Task: estimate the GGA-PBEsol result for monoclinic CuCrO2 in #12 ((001) plane strained biaxially by +0.5%).
Answer: lattice constant a 4.955 Å, lattice constant b 2.973 Å, lattice constant c 5.948 Å, density 5.795 g/cm³, mean distance to the nearest neighbour 1.872 Å and shortest distance from Cu to its first shell of neighbours 1.838 Å

Q: What does PBE+D3(BJ) give for tetragonal CdSnO2 in #129?
A: The lattice constant a is 4.053 Å, the lattice constant c is 7.904 Å, the density is 6.729 g/cm³ and the mean distance to the nearest neighbour is 2.241 Å.